| Compound | Space group | Theory | Result |
|---|---|---|---|
| hafnium palladium telluride (HfPd6Te) | P4/mmm | r²SCAN | elastic shear modulus 47.7 GPa; tensile modulus 130 GPa; Poisson's ratio 0.36; crystal density 12 g/cm3; bulk modulus B 155 GPa; A^U 0.38 |
| Aurivillius-phase SrBi2Ta2O9 | Cmc21 | r²SCAN | energy separation between the two highest valence bands 0.00 eV |
| Sc6MgRh5 | Immm | r²SCAN | mean atomic volume 17 Å³/atom |
| Sr-Ga compound SrGa | Cmcm | r²SCAN | number of 4s electrons per gallium atom in filled states 1.4; DOS-weighted average of E − EF over occupied Ga 4s states -5.75 eV; number of 4p electrons per gallium atom in filled states 2.8; DOS-weighted average of E − EF over occupied Ga 4p states -1.38 eV |
| RbGdSe2 | R-3m | r2SCAN+rVV10 shifted to the HSE06 gap | optical absorption edge at 1 μm⁻¹ (direct transitions only) 3.10 eV; theoretical E_onset − Eg 0.36 eV; optical absorption edge at 10 μm⁻¹ (direct transitions only) 3.44 eV; absorption coefficient at 589 nm from direct transitions 0.00 per μm; ideal solar cell efficiency η (thickness L = 0.5 μm, direct absorption) 3.9 % |
| barium calcium gold oxide (Ba2CaAuO6) | Fm-3m | r²SCAN | real part ε1 of the complex permittivity for 633 nm light 4.2; imaginary permittivity ε″ at 633 nm 0.02 |
| lanthanum platinum chloride (LaPtCl) | R-3m | r2SCAN+rVV10 | theoretical energy gap 1.3 eV |
| Zn(NH3)2Se4 | P21 | r2SCAN+rVV10 | number of 4p electrons per selenium atom in filled states 4.2; DOS-weighted average of E − E_VBM over occupied Se 4p states -2.36 eV |
| Y3CoAl3Si2 | P-62m | r²SCAN | unscreened Drude plasma energy 2.81 eV; lowest of the three principal unscreened plasma energies 2.61 eV; lowest bulk plasmon energy 15.19 eV; solar-weighted absorptance of an optically thick sample 50 %; visible light transmittance of a 10 nm film 20 %; bandwidth of hyperbolic dispersion 0.00 eV |
| zirconium tantalum carbide (ZrTa2C2) | Immm | r²SCAN | theoretical electronic band gap Eg with SOC included 0.00 eV |
| strontium platinum indium germanide (Sr3PtIn3Ge2) | P-62m | r²SCAN | shortest Pt–In distance 2.92 Å; shortest In–Ge distance 2.95 Å; shortest Sr–Pt distance 3.15 Å |
| Sc-Au-Al compound ScAu2Al | P6_3/mmc | r²SCAN | λ at the reflectance dip 620 nm; R at the reflectance dip 42 % |
| HfZr2IrAg2Al3 | Amm2 | r²SCAN | formation enthalpy -0.5 eV/atom |
| lithium protactinium tin telluride (Li3PaSn2Te6) | C2/m | r2SCAN+rVV10 | mh* (6° from a) 0.22 m₀; hole eff. mass (b direction) 0.66 m₀; effective mass of holes at 6° to the ab-plane normal 1.2 m₀ |
| silver zirconium telluride (Ag3ZrTe4) | P-43m | r2SCAN+rVV10 | stiffness coefficient c11 34.2 GPa; stiffness coefficient c12 12.1 GPa; stiffness coefficient c44 2.0 GPa |
| LaY2Mg3Ir2Pd | Amm2 | r²SCAN | bandwidth of hyperbolic dispersion 0.00 eV; interband ε2 averaged over 800–2500 nm 43 |